First-principles data

YNiGe<sub>2</sub> in Cmcm, orthorhombic
functional: DFT-r2SCAN
modulus of rigidity: 45 GPa
Young's modulus E: 119 GPa

CaGeN2 in I-42d
functional: DFT-HSE06
computed bandgap energy: 4.03 eV

Y<sub>3</sub>MgN in Pm-3m, cubic
functional: DFT-r2SCAN
λ<sub>ep</sub>⟨(ħω)²⟩ in r²SCAN, including any correction for spin–orbit coupling: 89 meV²
Allen–Dynes logarithmic average frequency: 10.1 meV

Na3Nb4O12 in P1
functional: DFT-r2SCAN
remark: the magnetic order is undecided
largest atom-resolved magnetic moment: 0.20 μ_B
saturation magnetisation μ_0M_s: 0.05 T
abs((N_↑ − N_↓)/(N_↑ + N_↓)) at E<sub>F</sub>: 89 %
energy of the lowest non-ferromagnetic order relative to the ferromagnetic state: 1 meV per magnetic atom

wurtzite-stannite Ag<sub>2</sub>HgSnSe<sub>4</sub>
functional: HSE06+D3
computed bandgap energy: 0.51 eV

antiperovskite Y<sub>3</sub>TlC
functional: DFT-r2SCAN
rms Fermi velocity: 2.52 10⁵ m/s
plasma frequency ω<sub>p</sub> along a: 0.59 eV
plasma energy along the b direction: 0.59 eV
Drude plasma frequency for E ∥ c: 0.59 eV

Hf<sub>2</sub>Zn<sub>3</sub> in I4/mmm, tetragonal
functional: DFT-r2SCAN
magnetization M: 0.00 μB/atom

rock-salt ZrC in Fm-3m, cubic
functional: r²SCAN+rVV10
modulus of rigidity: 174 GPa
Young's modulus E: 418 GPa
lab value: shear modulus = 170 GPa (single crystal), Young's modulus = 400 GPa (B1)

AcPd<sub>2</sub>Ge<sub>2</sub> in C2/c, monoclinic
functional: DFT-r2SCAN
computed bandgap energy: 0.00 eV

ScMn<sub>6</sub>Sn<sub>6</sub> in P6/mmm, hexagonal
functional: DFT-r2SCAN
remark: the magnetic order is undecided
magnetization M: 0.00 μB/atom

Na<sub>4</sub>Cu<sub>3</sub>FeO<sub>8</sub> in R-3m, rhombohedral, element: Cu
functional: r²SCAN+U
principal EFG component V<sub>zz</sub> at Cu: 0.87 10²¹ V/m²
asymmetry parameter of the electric field gradient at the copper site: 0.78
⁶³Cu quadrupole coupling constant: 4.64 MHz
zero-field ⁶³Cu NQR line frequency: 2.54 MHz

defect chalcopyrite ZnIn<sub>2</sub>Te<sub>4</sub>, temperature: 600, bands: hse06, carriers: holes, doping: 19
functional: AMSET without the carriers' screening of phonons (r²SCAN's bands fitted to HSE06's, with spin-orbit coupling)
p-type carrier mobility at 600 K computed with AMSET: 29 cm²/(V s)
AMSET hole mobility along the second-best axis at 600 K: 29 cm²/(V s)
fraction of hole scattering due to polar phonons in the pure crystal at 600 K: 91 %
polar optical phonon scattering rate of holes in the pure crystal at 600 K: 93.3 per ps
μ<sub>h</sub> (p = 10¹⁹ cm⁻³, 600 K, AMSET): 25 cm²/(V s)
p-type conductivity at p = 10¹⁹ cm⁻³ and 600 K (AMSET): 40 S/cm

ordered AlSb<sub>0.5</sub>P<sub>0.5</sub> in I-42d, tetragonal
functional: strained cells' levels (r²SCAN, without spin-orbit coupling)
hole deformation potential: 1.9 eV

SrB<sub>4</sub>O<sub>7</sub> in Pmn2<sub>1</sub>, orthorhombic
functional: r²SCAN+rVV10
formation enthalpy: -2.88 eV atom⁻¹
lab value: formation enthalpy = -3332.6 kJ/mol (orthorhombic, 298 K)

Ta<sub>2</sub>Mo<sub>2</sub>C<sub>3</sub> in R-3m, rhombohedral
functional: DFT-r2SCAN
modulus of rigidity: 144 GPa
Young's modulus E: 372 GPa

SrBi<sub>3</sub>O<sub>6</sub> in R-3, rhombohedral
functional: r²SCAN+rVV10
largest atom-resolved magnetic moment: 0.25 μ_B
saturation magnetisation μ_0M_s: 0.07 T
abs((N_↑ − N_↓)/(N_↑ + N_↓)) at E<sub>F</sub>: 63 %
energy of the lowest non-ferromagnetic order relative to the ferromagnetic state: 4 meV per magnetic atom

Ag<sub>2</sub>Au<sub>7</sub> in P-31m, trigonal
functional: DFT-r2SCAN
magnetization M: 0.00 μB/atom

(001) BaFeO<sub>4</sub> surface in I4<sub>1</sub>/a, tetragonal
functional: DFT-r2SCAN
E<sub>surf</sub>: 0.39 J/m²

CaThV<sub>2</sub>O<sub>8</sub> in I-4m2, tetragonal
functional: DFT-HSE06
lattice contribution to the thermal conductivity at 300 K, maximum over all directions (Boltzmann transport, HSE06): 6.97 W/m·K
HSE06 isotope effect P = κ<sub>pure</sub>/κ<sub>nat</sub> − 1 on the lattice thermal conductivity at 300 K: 0.16 %

fluorite-type CoSi<sub>2</sub>
functional: DFT-r2SCAN
rms Fermi velocity: 7.98 10⁵ m/s
plasma frequency ω<sub>p</sub> along a: 6.54 eV
plasma energy along the b direction: 6.54 eV
Drude plasma frequency for E ∥ c: 6.54 eV

Hf<sub>2</sub>CN in R-3m, rhombohedral, pair: C N
functional: a learned potential
energy cost of the most favorable two-atom site exchange from a machine learning interatomic potential, in cells relaxed by that potential and not by DFT: 0.03 eV
ΔE of the lowest-energy other atomic arrangement vs. the reference crystal by machine-learning force field (minimal cells, or any cell if clearly more stable than the reference, MLFF-relaxed and not DFT-relaxed): -8 meV/atom

Zr2Al3 in Fdd2, (110) surface
functional: DFT-r2SCAN
E<sub>surf</sub>: 1.95 J/m²

Dy2MnPtO6 in P21/c
functional: r²SCAN+U
Λ<sub>50</sub> (r2SCAN+U phonon BTE, 300 K): 24.4 nm
four-phonon contribution to the total scattering rate of heat-carrying phonons at 300 K (BTE, r2SCAN+U): 21.0 %

(010) Sr<sub>2</sub>Y<sub>3</sub>Te<sub>6</sub> surface in C2/m, monoclinic
functional: r²SCAN+rVV10
E<sub>surf</sub>: 0.66 J/m²

Mg<sub>2</sub>MnF<sub>6</sub> in P4<sub>2</sub>/mnm, tetragonal, temperature: 300
functional: Boltzmann equation in r²SCAN
remark: without scattering by spins
r2SCAN direction-averaged lattice thermal conductivity κ<sub>L</sub> at 300 K: 8.79 W/m·K
worst-direction phonon thermal conductivity k<sub>ph</sub> at 300 K (Boltzmann transport, r2SCAN): 8.24 W/m·K
lattice thermal conductivity anisotropy ratio κ<sub>max</sub>/κ<sub>min</sub> at 300 K (BTE, r2SCAN): 1.20

MgGe(BO<sub>3</sub>)<sub>2</sub> in R-3, rhombohedral
functional: an independent-particle absorption spectrum (r²SCAN, shifted to HSE06's gap)
computed optical absorption edge minus bandgap: 0.15 eV
birefringence at 589 nm: 0.083
n at 589 nm: 1.75

Cd<sub>2</sub>Zn<sub>2</sub>TeSe<sub>3</sub> in C2, monoclinic
functional: r²SCANh
magnetization M: 0.00 μB/atom

RuAuBe2 in Fm-3m, (210) surface
functional: r²SCAN+rVV10
E<sub>surf</sub>: 2.68 J/m²

Ca3Ni4As4 in Immm
functional: DFT-r2SCAN
bulk modulus B<sub>0</sub>: 91 GPa

Ga<sub>2</sub>BiP in I-42d, tetragonal, temperature: 300
functional: Boltzmann equation in PET-MAD, on a structure that the potential relaxed and DFT didn't
average κ<sub>L</sub> at 300 K (MLIP, BTE): 10.77 W/m·K
maximum directional lattice thermal conductivity κ<sub>lat</sub> at T = 300 K (BTE with MLIP force constants): 11.61 W/m·K
min. principal κ<sub>L</sub> (300 K, BTE, MLIP): 9.08 W/m·K
MLIP-based Boltzmann-transport lattice thermal conductivity anisotropy (highest/lowest direction) at 300 K: 1.28
κ<sub>L</sub>,avg (300 K, isotopically pure, BTE, MLIP): 10.88 W/m·K
avg. phonon linewidth/frequency (300 K, BTE, ML potential): 0.60 %

AgIn<sub>5</sub>Te<sub>8</sub> in P-42m, tetragonal
functional: DFT-r2SCAN
density ρ: 5.61 g/cc
energy above the lowest-energy combination of other phases: -3 meV/atom
cohesion energy: 2.79 eV atom⁻¹

FeCo3 in Fm-3m, (110) surface
functional: DFT-r2SCAN
WF: 4.84 eV